low-density amorphous structure of InGaZnO4 at 5.53 grams per cubic centimetre, In atom (with a share of the trapped electrons; neighbours O at 2.21, 2.25, 2.30, 2.39 and 2.42 Å; nearest metal In at 2.87 Å; 2.76 Å from the defect) at interstitial H (charge -1; as a hydroxyl; nearest metals Ga at 2.3 Å, Zn at 2.6 Å, In at 2.8 Å, In at 2.8 Å and Zn at 2.9 Å) / DFT (r2SCAN) (remark: such values missed their lab check, which had only other elements; a learned potential made the glass; it may ionize in a larger cell; metals trap two of the electrons, and in HSE06 such forms are almost never as stable as charge +1; includes a lasting rearrangement of the glass) / C_Q (e²qQ/h) of ¹¹⁵In: -203 MHz / quadrupolar asymmetry parameter ηQ: 0.41
glassy In2O3, In atom (bonded to 5 O; 3.73 Å from the defect) at an O vacancy holding two H (charge 0; as two H on metals; the missing O was bonded to 4 In; nearest metals In at 1.8 Å, In at 2.4 Å, In at 2.5 Å, In at 3.1 Å and In at 3.7 Å) / DFT (r2SCAN) (remark: such values missed their lab check, which had only other elements; a learned potential made the glass; the sign means little, as η is near 1) / C_Q (e²qQ/h) of ¹¹⁵In: 156 MHz / quadrupolar asymmetry parameter ηQ: 0.94